Simulation summary

crystal	case	theory	remark	harmonic band position averaged over modes with intensities as weights [cm-1]
hydroxylated α-cristobalite SiO2(101) (single silanols, 4.9 OH/nm²)	band of the rock of CH3 bonded to C (mixed with the C-C stretch of CH3 bonded to C; 2 modes per cell) at the reacting site after the step O-SiMe3* + SiH2(NEt2)2 → O-SiH2(NEt2)* + SiMe3(NEt2) (earlier: SiMe3(NMe2) binds at O-H and loses NMe2 as HNMe2), 1.6 nm² surface cell	rev-vdW-DF2	such values missed their lab check in r2SCAN+rVV10; the product may have lower forms	1087
β-Si3N4(0001) functionalized with OH at 6.0/nm² and NH at 6.0/nm²	band of the bend of OH bonded to Si (mixed with the antisymmetric Si-N stretch of NH bonded to two Si; Si-O stretch of OH bonded to Si; 9 modes per cell), 1.5 nm² surface cell	PBEsol	such values missed their lab check in r2SCAN+rVV10	1047